Calculated properties

r2SCAN shifted to the HSE06 gap predicts that At1 O2 Pb1 Sb1 (Cmcm, orthorhombic) has a calculated absorption onset relative to the band gap of 0.59 eV, an optical absorption edge at 10 μm⁻¹ (direct transitions only) of 3.35 eV, a linear absorption coefficient (direct transitions, 589 nm) of 0.00 per μm and a photovoltaic efficiency limit of a 0.5 μm film from direct optical transitions of 6.5 %.

r2SCAN+rVV10 shifted to the HSE06 gap gives Li3 Rb3 Sb2 (R-3m, rhombohedral) a calculated absorption onset relative to the band gap of 0.24 eV, an optical absorption edge at 10 μm⁻¹ (direct transitions only) of 2.33 eV, a linear absorption coefficient (direct transitions, 589 nm) of 4.1 per μm and a photovoltaic efficiency limit of a 0.5 μm film from direct optical transitions of 21.2 %.